Simulation summary

LAK on r2SCAN geometries predicts that a Ga atom (bonded to 4 O; 3.77 Å from the defect) at interstitial H (charge -1; as H on metal; nearest metals Zn at 1.6 Å, In at 2.0 Å, Zn at 2.5 Å, Zn at 2.5 Å and Ga at 3.0 Å) in a-InGaZnO4 (remark: such values missed their lab check; a learned potential made the glass; usually not the lowest form at this charge) has a ⁷¹Ga quadrupolar coupling constant C_Q of 19.4 MHz. r2SCAN ΔSCF on r2SCAN+rVV10 geometries predicts that a C atom (in C13H17HfO4; bonded to 3 C and Hf) of the adsorbed product of the step O-Hf(MeCp)2(OMe)* + O3 → O-Hf(MeCp)(OMe)(MeCpO3)* (earlier: Hf(MeCp)2Me(OMe) binds at O-H and loses Me as CH4) on α-cristobalite SiO2(101) surface with 4.9 single silanol groups per nm² (adsorbate coverage of 0.61 per nm²) (remark: its lab check passed, but had no case like this; the product may have lower forms) has an E_B(C 1s) (adsorbate-free surface E_vac = 0, calibrated to one experimental line) of 290.54 eV.